DFT results

Within DFT (PBEsol), Re_Rh in fcc rhodium metal (remark: this method missed its lab check) is found to have a triply degenerate eigenvalue of the elastic dipole tensor (> 0 for dilatation of the crystal) of 1.6 eV.
V_Ir in fcc iridium (Fm-3m, no. 225) was studied in DFT (PBEsol) (remark: this method missed its lab check), where its triply degenerate eigenvalue of the elastic dipole tensor (> 0 for dilatation of the crystal) equals -12.6 eV.
Si_Cu in fcc copper was studied in DFT (PBEsol) (remark: this method missed its lab check), where its triply degenerate eigenvalue of the elastic dipole tensor (> 0 for dilatation of the crystal) equals 0.9 eV.
Ti_Nb in bcc niobium metal was studied in DFT (PBEsol) (remark: a doubtful electronic state; this method missed its lab check), where its triply degenerate eigenvalue of the elastic dipole tensor (> 0 for dilatation of the crystal) equals -1.2 eV.
Sn_Ni in nickel (Ni) (Fm-3m, no. 225) was studied in RPBE (remark: this method missed its lab check), where its triply degenerate eigenvalue of the elastic dipole tensor (> 0 for dilatation of the crystal) equals 10.1 eV.
Within HSE06 hybrid DFT, W_i in diamond cubic silicon (Fd-3m, no. 227) (lowest-energy configuration for each charge state) is found to have an isotropic elastic dipole in charge state 0 (positive for lattice expansion) of 1.5 eV.
Within DFT (PBEsol), Fe_Pt in face-centered cubic platinum (remark: this method missed its lab check) is found to have a triply degenerate eigenvalue of the elastic dipole tensor (> 0 for dilatation of the crystal) of -4.7 eV.
Within r2SCAN meta-GGA, Pd_i in zinc-blende SiGe (chemically ordered alloy, most stable configuration on the diffusion path) (remark: not checked against measurements) is found to have an isotropic elastic dipole in charge state 0 (positive for lattice expansion) of 5.4 eV.